Simulation summary

Nb3Ga/3C-SiC(100) by r2SCAN with HSE06 band edges (remark: this method failed its lab check) → n-SBH 0.60 eV, p-SBH 1.63 eV
Sn(100) coating on HfO2(101) (tetragonal zirconia type) by r2SCAN+rVV10 with HSE06 band edges → n-SBH 2.04 eV
TiB2/GaN(0001) by r2SCAN with HSE06 band edges (remark: this method failed its lab check) → n-SBH -0.87 eV, p-SBH 4.02 eV
Co(0001) coating on C(001) (diamond type) by r2SCAN+rVV10 with HSE06 band edges → n-SBH 4.29 eV
Pd(001) coating on pseudobrookite-type Ta3N5(011) by r2SCAN+rVV10 with HSE06 band edges → n-SBH 0.59 eV
RhBi2/H-terminated diamond(110) by r2SCAN with HSE06 band edges (remark: this method failed its lab check) → n-SBH 4.90 eV, p-SBH 0.39 eV
Ru2Si/Si(110), with Sb segregated at the interface by r2SCAN with HSE06 band edges (remark: this method failed its lab check) → n-SBH 0.48 eV, p-SBH 0.64 eV
I4/mcm CoSn2(110) on P-1 HfZrO4(110) [baddeleyite (110)] by r2SCAN+rVV10 with HSE06 band edges (remark: this method failed a lab check: a barrier's change between two metals on one substrate) → n-SBH 1.71 eV, p-SBH 3.66 eV
film of In(101) on TlInS2(0001) by r2SCAN+rVV10 with HSE06 band edges (remark: this method failed a lab check: a barrier's change between two metals on one substrate) → n-SBH 0.16 eV, p-SBH 0.63 eV
ScAl3/diamond(100) by r2SCAN with HSE06 band edges (remark: this method failed its lab check) → n-SBH 3.87 eV, p-SBH 1.42 eV
Au3In/InGaAs2(001) by r2SCAN with HSE06 band edges (remark: this method failed its lab check) → n-SBH 0.00 eV, p-SBH 0.52 eV
R-3m As(0001) on F-43m CuBr(110) by r2SCAN+rVV10 with HSE06 band edges (remark: this method failed a lab check: a barrier's change between two metals on one substrate) → n-SBH 1.28 eV, p-SBH 0.91 eV
LaC2/Si(110) by r2SCAN with HSE06 band edges (remark: this method failed its lab check) → n-SBH 0.50 eV, p-SBH 0.62 eV
TiNi2Ga/Ge(110) by r2SCAN with HSE06 band edges (remark: this method failed its lab check) → n-SBH 0.22 eV, p-SBH 0.43 eV
film of Ta2C(01-11) on NdScO3(100) by r2SCAN+rVV10 with HSE06 band edges (remark: this method failed a lab check: a barrier's change between two metals on one substrate; 4f levels left out) → n-SBH 1.72 eV, p-SBH 4.40 eV
ZrSi2/Si(100), with H segregated at the interface by r2SCAN with HSE06 band edges (remark: this method failed its lab check) → n-SBH 0.17 eV, p-SBH 0.95 eV
InSb–a-Al2O3 interface by r2SCAN with hybrid band edges (remark: a learned potential made the glass; this method failed its lab check) → conduction-band offset ΔE_c (Al2O3 relative to InSb) 3.418 eV, valence-band offset ΔE_v (hole barrier) 3.815 eV
Pmmn CuTe(001) on P21 Te2O5(100) by r2SCAN+rVV10 with HSE06 band edges (remark: this method failed a lab check: a barrier's change between two metals on one substrate) → n-SBH 1.76 eV, p-SBH 1.57 eV
V3Ge/GaN(000-1) by r2SCAN with HSE06 band edges (remark: this method failed its lab check) → n-SBH 0.89 eV, p-SBH 2.27 eV
Rh(111) coating on B-type pentoxide-type Ta2O5(100) by r2SCAN+rVV10 with HSE06 band edges → n-SBH 1.15 eV
4H-SiC–a-Sc0.6Nd0.4O1.5 interface by r2SCAN with hybrid band edges (remark: a learned potential made the glass; this method failed a lab check: barrier for electrons; 4f levels left out) → conduction-band offset ΔE_c (Sc0.6Nd0.4O1.5 relative to 4H-SiC) 0.071 eV
HfSi/InGaP2(001) by r2SCAN with HSE06 band edges (remark: this method failed a lab check: a barrier's change between two contacts on one III–V crystal; this method failed a lab check: a barrier's change between two nitrides or other such compounds on Si or Ge) → n-SBH 0.90 eV, p-SBH 0.83 eV
AuGa/6H-SiC(0001) by r2SCAN with HSE06 band edges (remark: this method failed its lab check) → n-SBH 1.19 eV, p-SBH 1.72 eV
ReSi/AlGaAs2(001) by r2SCAN with HSE06 band edges (remark: this method failed its lab check) → n-SBH 1.10 eV, p-SBH 0.64 eV